Calculated properties

[r²SCAN+rVV10] monoclinic Cl4KLiSr [P21/m]: Li quadrupolar coupling constant CQ (absolute value) = 0.045 MHz, highest Li NQR frequency = 0.023 MHz, Sr-site Vzz = 4.72 ×10²¹ V/m², EFG asymmetry parameter η at the Sr site = 0.60, Sr quadrupolar coupling constant CQ (absolute value) = 34.8 MHz, highest Sr NQR frequency = 5.63 MHz
[r²SCAN+U] K3Fe(SO4)3 [R-3]: S quadrupolar coupling constant CQ (absolute value) = 4.89 MHz, highest S NQR frequency = 2.78 MHz
[r²SCAN+rVV10] orthorhombic Ba3GaZn [Cmcm]: Ga quadrupolar coupling constant CQ (absolute value) = 3.70 MHz, highest Ga NQR frequency = 1.85 MHz
[r2SCAN meta-GGA] hexagonal AlCo3U2 [P63/mmc]: Al quadrupolar coupling constant CQ (absolute value) = 3.50 MHz, highest Al NQR frequency = 1.05 MHz
[r2SCAN meta-GGA] tetragonal CNiPtSc2 [P4/mmm]: Ni quadrupolar coupling constant CQ (absolute value) = 23.4 MHz, highest Ni NQR frequency = 11.7 MHz, C-site Vzz = -1.77 ×10²¹ V/m², EFG asymmetry parameter η at the C site = 0.00
[r²SCAN+U+rVV10] K2Cu(C2O4)2·4H2O [P21/c]: Cu quadrupolar coupling constant CQ (absolute value) = 53.1 MHz, highest Cu NQR frequency = 27.1 MHz
[r²SCAN+rVV10] monoclinic C7H7NO2S [P21/c]: S quadrupolar coupling constant CQ (absolute value) = 27.0 MHz, highest S NQR frequency = 14.0 MHz
[r2SCAN meta-GGA] LuTiGe [P4/nmm]: Ti quadrupolar coupling constant CQ (absolute value) = 1.64 MHz, highest Ti NQR frequency = 0.351 MHz, Ge-site Vzz = 1.11 ×10²¹ V/m², EFG asymmetry parameter η at the Ge site = 0.00, Ge quadrupolar coupling constant CQ (absolute value) = 5.24 MHz, highest Ge NQR frequency = 0.873 MHz
[r²SCAN+rVV10] rhombohedral ordered Rb0.5K0.5SnBr3 [R3]: K quadrupolar coupling constant CQ (absolute value) = 1.39 MHz, highest K NQR frequency = 0.695 MHz
[r2SCAN meta-GGA] monoclinic F8GaIn2 [C2/m]: Ga quadrupolar coupling constant CQ (absolute value) = 23.9 MHz, highest Ga NQR frequency = 12.0 MHz
[r²SCAN+rVV10] monoclinic Cl5CsCuLa [C2/c]: La quadrupolar coupling constant CQ (absolute value) = 27.6 MHz, highest La NQR frequency = 5.77 MHz, Cu-site Vzz = -1.18 ×10²¹ V/m², EFG asymmetry parameter η at the Cu site = 0.00, Cu quadrupolar coupling constant CQ (absolute value) = 6.28 MHz, highest Cu NQR frequency = 3.14 MHz
[r2SCAN meta-GGA] La3ScP5 [P63/mcm]: Sc quadrupolar coupling constant CQ (absolute value) = 0.771 MHz, highest Sc NQR frequency = 0.165 MHz
[r²SCAN+U] monoclinic CrF5Sr [C2/c]: Cr quadrupolar coupling constant CQ (absolute value) = 22.8 MHz, highest Cr NQR frequency = 12.8 MHz
[r²SCAN+U] CsNpVBr6 [P312]: V quadrupolar coupling constant CQ (absolute value) = 0.417 MHz, highest V NQR frequency = 0.089 MHz, Br-site Vzz = -11.7 ×10²¹ V/m², EFG asymmetry parameter η at the Br site = 0.74, Br quadrupolar coupling constant CQ (absolute value) = 87.4 MHz, highest Br NQR frequency = 47.6 MHz
[r2SCAN meta-GGA] Cu2Au7Al2 [Immm]: Al quadrupolar coupling constant CQ (absolute value) = 5.67 MHz, highest Al NQR frequency = 1.56 MHz
[r2SCAN meta-GGA] Ag10In6Ga [P-31m]: Ga quadrupolar coupling constant CQ (absolute value) = 8.47 MHz, highest Ga NQR frequency = 4.23 MHz
[r²SCAN+rVV10] orthorhombic BiCa2Na3Sb2Yb [Amm2]: Bi quadrupolar coupling constant CQ (absolute value) = 336 MHz, highest Bi NQR frequency = 55.9 MHz, Sb-site Vzz = 2.57 ×10²¹ V/m², EFG asymmetry parameter η at the Sb site = 0.58, Sb quadrupolar coupling constant CQ (absolute value) = 33.7 MHz, highest Sb NQR frequency = 9.56 MHz
[r2SCAN meta-GGA] hexagonal B6MoNb2 [P6/mmm]: Mo quadrupolar coupling constant CQ (absolute value) = 0.958 MHz, highest Mo NQR frequency = 0.287 MHz, B-site Vzz = -0.27 ×10²¹ V/m², EFG asymmetry parameter η at the B site = 0.62, B quadrupolar coupling constant CQ (absolute value) = 0.266 MHz, highest B NQR frequency = 0.141 MHz
[r2SCAN meta-GGA] tetragonal CoGe2RhSr [I-4m2]: Ge quadrupolar coupling constant CQ (absolute value) = 35.2 MHz, highest Ge NQR frequency = 5.86 MHz
[r²SCAN+rVV10] trigonal Cl6NaTlZr [P-31c]: Cl quadrupolar coupling constant CQ (absolute value) = 12.0 MHz, highest Cl NQR frequency = 6.06 MHz
[r²SCAN+rVV10] tetragonal BaK8Se6 [I-42m]: Ba quadrupolar coupling constant CQ (absolute value) = 62.9 MHz, highest Ba NQR frequency = 31.5 MHz
[r2SCAN meta-GGA] orthorhombic AlNi2Pd5 [Pbam]: Al quadrupolar coupling constant CQ (absolute value) = 4.92 MHz, highest Al NQR frequency = 1.38 MHz
[r2SCAN meta-GGA] cubic Ga4Ni13Sc6 [Im-3m]: Ga quadrupolar coupling constant CQ (absolute value) = 42.8 MHz, highest Ga NQR frequency = 21.4 MHz
[r2SCAN meta-GGA] hexagonal ordered Hf0.5Ti0.5P [P63mc]: Ti quadrupolar coupling constant CQ (absolute value) = 11.9 MHz, highest Ti NQR frequency = 2.54 MHz
[r2SCAN meta-GGA] RbVO2(HPO4) [Pbca]: V quadrupolar coupling constant CQ (absolute value) = 7.51 MHz, highest V NQR frequency = 1.58 MHz, H-site Vzz = 2.27 ×10²¹ V/m², EFG asymmetry parameter η at the H site = 0.12, H quadrupolar coupling constant CQ (absolute value) = 0.157 MHz, highest H NQR frequency = 0.123 MHz
[r2SCAN meta-GGA] hexagonal AuNiPtZn3Zr3 [P-6]: Ni quadrupolar coupling constant CQ (absolute value) = 23.6 MHz, highest Ni NQR frequency = 11.8 MHz, Zn-site Vzz = -2.57 ×10²¹ V/m², EFG asymmetry parameter η at the Zn site = 0.96, Zn quadrupolar coupling constant CQ (absolute value) = 7.58 MHz, highest Zn NQR frequency = 2.02 MHz
[r2SCAN meta-GGA] tetragonal Cd2LaNaO4 [I4/mmm]: La quadrupolar coupling constant CQ (absolute value) = 19.4 MHz, highest La NQR frequency = 4.15 MHz, Cd-site Vzz = 0.48 ×10²¹ V/m², EFG asymmetry parameter η at the Cd site = 0.00
[r2SCAN meta-GGA] LaCo2Ru [R-3m]: Co quadrupolar coupling constant CQ (absolute value) = 74.4 MHz, highest Co NQR frequency = 15.9 MHz, Ru-site Vzz = 6.58 ×10²¹ V/m², EFG asymmetry parameter η at the Ru site = 0.00, Ru quadrupolar coupling constant CQ (absolute value) = 73.2 MHz, highest Ru NQR frequency = 22.0 MHz
[r2SCAN meta-GGA] tetragonal GaGeLaPt2 [P4/nmm]: Ga quadrupolar coupling constant CQ (absolute value) = 8.99 MHz, highest Ga NQR frequency = 4.49 MHz, Ge-site Vzz = -1.48 ×10²¹ V/m², EFG asymmetry parameter η at the Ge site = 0.00, Ge quadrupolar coupling constant CQ (absolute value) = 7.03 MHz, highest Ge NQR frequency = 1.17 MHz
[r²SCAN+rVV10] rhombohedral Al2Cl8CsGa [R-3]: Ga quadrupolar coupling constant CQ (absolute value) = 0.197 MHz, highest Ga NQR frequency = 0.099 MHz, Al-site Vzz = -0.089 ×10²¹ V/m², EFG asymmetry parameter η at the Al site = 0.00, Al quadrupolar coupling constant CQ (absolute value) = 0.317 MHz, highest Al NQR frequency = 0.095 MHz
[r2SCAN meta-GGA] cubic Gd4O19Ru6 [I23]: Ru quadrupolar coupling constant CQ (absolute value) = 132 MHz, highest Ru NQR frequency = 38.8 MHz
[r²SCAN+rVV10] rhombohedral C12H36Cl3CrO6S6 [R-3]: O quadrupolar coupling constant CQ (absolute value) = 10.3 MHz, highest O NQR frequency = 3.06 MHz, S-site Vzz = -21.5 ×10²¹ V/m², EFG asymmetry parameter η at the S site = 0.57, S quadrupolar coupling constant CQ (absolute value) = 36.1 MHz, highest S NQR frequency = 19.0 MHz